Hf₃PdNiAuAl₃ (space group P3, no. 143), neutral antisite Hf on the Al sublattice, calculated in a cell of 27 atoms by r2SCAN => average outward displacement of the defect's nearest neighbors 0.053 Å, maximum atomic displacement in the host lattice 0.099 Å
Ti₃TaC₂ (space group P6₃/mmc, no. 194), neutral antisite Ti on the Ta sublattice, calculated in a cell of 48 atoms by r2SCAN => average outward displacement of the defect's nearest neighbors -0.004 Å, maximum atomic displacement in the host lattice 0.051 Å
MgLa₂Ni₃Sb₄ (space group P4̄m2, no. 115), neutral La vacancy, calculated in a cell of 30 atoms by r2SCAN => average outward displacement of the defect's nearest neighbors -0.024 Å, maximum atomic displacement in the host lattice 0.229 Å
Ca2PtNiN (space group P4/mmm), neutral Ni vacancy, 30-atom cell by r2SCAN (remark: doubtful) => average outward displacement of the defect's nearest neighbors 0.080 Å, maximum atomic displacement in the host lattice 0.080 Å
Zr₂Ti₂Se₅Te₃ (space group P1, no. 1), neutral Zr vacancy (next to 4 Se and 2 Te), calculated in a cell of 36 atoms by rVV10 => average outward displacement of the defect's nearest neighbors -0.075 Å, maximum atomic displacement in the host lattice 0.309 Å
NaLaTi2O6 (space group R3), neutral Ti vacancy (site 1 of 2), 40-atom cell by r2SCAN => average outward displacement of the defect's nearest neighbors 0.036 Å, maximum atomic displacement in the host lattice 0.401 Å
Pb3CdSn3Te7 (space group P1), neutral Pb-on-Te antisite (site 4 of 7), 28-atom cell by r2SCAN (remark: doubtful: the cells may differ in a second way, such as a distortion that only some of them made, so their differences needn't come from the stated change) => average outward displacement of the defect's nearest neighbors -0.057 Å, maximum atomic displacement in the host lattice 0.196 Å
TaW₃S₅Se₃ (space group P1, no. 1), neutral S vacancy (site 2 of 5), calculated in a cell of 24 atoms by r2SCAN+D3(BJ) => average outward displacement of the defect's nearest neighbors -0.093 Å, maximum atomic displacement in the host lattice 0.131 Å
MnFe₁₄Ga (space group Cmmm, no. 65), neutral Fe vacancy (site 6 of 6), calculated in a cell of 32 atoms by r2SCAN (remark: doubtful: the result may have an error that comes from the set-up or the analysis) => average outward displacement of the defect's nearest neighbors -0.052 Å
SiGe (space group P21/m), neutral Ge vacancy (site 1 of 3), 48-atom cell by PBEsol => average outward displacement of the defect's nearest neighbors -0.429 Å, maximum atomic displacement in the host lattice 0.837 Å
Rb₂FeI₄ (space group P2₁, no. 4), neutral I vacancy (site 1 of 4), calculated in a cell of 28 atoms by r2SCAN => average outward displacement of the defect's nearest neighbors 0.475 Å, maximum atomic displacement in the host lattice 0.699 Å
ZrIrAs (space group Imm2, no. 44), neutral Zr vacancy (16-fold site), calculated in a cell of 24 atoms by r2SCAN => average outward displacement of the defect's nearest neighbors -0.026 Å, maximum atomic displacement in the host lattice 0.111 Å